Calculated properties

[GGA-PBE] (110)-oriented B3 ZnO surface, 9.8 Å film: surface energy per unit area = 0.88 J m⁻²
[LDA] As2Te3 [C2/m], neutral V_Te defect (site 2 of 3), 30-atom cell, As-rich (remark: doubtful: it includes the strain energy of another functional's geometry): formation enthalpy = 1.18 eV
[GGA-PBE] (0001)-oriented hexagonal Na3Bi surface [P63/mmc], 9.6 Å film: ionisation energy = 2.83 eV
[GGA-PBEsol] (10-10)-oriented Mg2ZnO3 surface [P-3m1], 7.8 Å film: surface energy per unit area = 2.67 J m⁻²
[MS2] chalcopyrite CuGaSe2 [I-42d], (110) surface, 4.0 Å film (remark: doubtful: it includes the strain energy of another functional's geometry): surface energy per unit area = 0.32 J m⁻²
[revPBE] Sn3GeS4, two-dimensional (2D) nanosheet (remark: doubtful): ionisation energy = 4.82 eV
[rev-vdW-DF2] Sc2Ge2S5 [P-3m1], two-dimensional (2D) nanosheet, 2 layers: energy of cleavage = 0.29 J m⁻²
[GGA-PBEsol] zinc blende GaP: longitudinal acoustic velocity (polycrystalline average) = 6.114 km s⁻¹, vt (polycrystal) = 3.573 km s⁻¹, Debye temperature from elastic constants = 434.1 K; vs experiment: longitudinal speed of sound = 6.32 km/s (298 K), transverse speed of sound = 3.75 km/s, Debye temperature = 435 K